Q: What does r²SCAN give for W$_{3}$V [No. 65] (remark: without LO-TO splitting)?
A: The highest zone-center phonon is 272 cm-1.